DFT results

TaNiSi [R-3m], substitutional Zn impurity at the Si site, substitution level 1/8; HSE06; electronic DOS in a window of about ±0.4 eV centered on the Fermi energy 0.405 states/eV per atom
FeCo3 [P4/nmm], neutral Co vacancy (next to 9 Co and 5 Fe), 32-atom cell; r2SCAN+rVV10; electronic DOS in a window of about ±0.4 eV centered on the Fermi energy 0.713 states/eV per atom; electron spin polarization in an energy window around E_F -64.09 %; total spin moment per cell 66.48 μB; maximum atom-resolved spin moment 3.053 μB
CsKCdSn [Amm2], neutral Cs vacancy defect, supercell of 32 atoms; r2SCAN+D3(BJ)-ATM (remark: doubtful: the moment doesn't fit the electron count, so bands are partly filled on this k-mesh); total spin moment per cell 0.751 μB; maximum atom-resolved spin moment 0.193 μB
HfTiV2O8, slab model of the (100) surface, film thickness ~10 Å, plane indexed on the ordered lattice; HSE06; ionisation energy 7.21 eV
Ru2RhCo2Al5 [Pm]; v2-sregTM; electronic DOS in a window of about ±0.4 eV centered on the Fermi energy 0.437 states/eV per atom
LaAg2Zn2, slab model of the (100) surface, approximately 8 Å thick, indexed in the ordered unit cell, with Cu on the outermost Ag sites; GGA-PBEsol (remark: doubtful); electronic DOS in a window of about ±0.2 eV centered on the Fermi energy 0.623 states/eV per atom
Pt7Pd2 [P-31m], (0001) facet, thickness t = 13.5 Å; r2SCAN+rVV10; vacuum work function 5.84 eV
LaIr4B4 [P42/n], neutral Ir vacancy defect, relative to the pure elements, supercell of 36 atoms; PET-OMat-S (machine-learned potential); ΔE_f 2.37 eV
Ca2Au2Al, slab model of the (100) surface, approximately 15 Å thick, indexed in the ordered unit cell, with Ag on the outermost Au sites; GGA-PBEsol; computed energy band gap 0.00 eV
NbMoN [P4/nmm], (100) surface, 7.7 Å film; r²SCAN; vacuum work function 3.76 eV
D024 ZrPd3 [P63/mmc]; r²SCAN; electronic DOS in a window of about ±0.4 eV centered on the Fermi energy 0.185 states/eV per atom
AgSbS2 [P2/c], (001) facet, thickness t = 10.8 Å; HSE06; ionisation energy 5.90 eV
Ag2TeI4 [I4/m], (100) surface, 12.0 Å film; GGA-PBEsol; ionisation energy 5.97 eV
Ir6Zn5Ge [Cmmm], (010) facet, thickness t = 6.4 Å; HSE06 (remark: doubtful: it includes the strain energy of another functional's geometry); surface formation energy 2.00 J m-2
Mg2ZnO3 [Ama2], (010) facet, thickness t = 11.9 Å; r2SCAN+D3(BJ)-ATM; electron affinity χ 3.23 eV
Pd2Ag5 [C2/m], neutral Pd vacancy defect, 28-atom cell, Ag-rich growth conditions; GGA-PBEsol; ΔE_f 0.94 eV
Sb4Te3 [R-3m], substitutional Mn impurity at the Sb site (6-fold site), substitution level 1/28; GGA-PBEsol (remark: doubtful: the moment doesn't fit the electron count, so bands are partly filled on this k-mesh); computed energy gap between occupied and unoccupied states 0.000 eV
Zr5MnSb3 [P63/mcm], substitutional Ti impurity at the Zr site (8-fold site), substitution level 1/20; GGA-PBEsol; electronic DOS in a window of about ±0.4 eV centered on the Fermi energy 0.773 states/eV per atom
Rh7Pt2 [P-31m], (0001) facet, thickness t = 19.8 Å; mBEEF; electronic DOS in a window of about ±0.2 eV centered on the Fermi energy 1.470 states/eV per atom
SrAs [Immm], neutral As interstitial, 32-atom cell, Sr-rich growth conditions; LDA (remark: doubtful: it includes the strain energy of another functional's geometry); ΔE_f 1.80 eV
Hf5N4 [I4/m], (001) surface, 9.1 Å film; HSE06; vacuum work function 2.78 eV
Heusler MnFe2Al; LDA (remark: not the ground state); electronic DOS in a window of about ±0.4 eV centered on the Fermi energy 1.017 states/eV per atom; electron spin polarization in an energy window around E_F 67.61 %; maximum atom-resolved spin moment 2.017 μB
WPt5 [Cmmm], neutral Pt vacancy (site 2 of 3), 36-atom cell, Pt-rich; r2SCAN+SOC (remark: doubtful: it includes the strain energy of another functional's geometry); ΔE_f 1.18 eV
wolframite-type GaTaO4 [P2/c], Ni substituting for Ta, 1 in 4; GGA-PBEsol; ΔE_sub 10.01 eV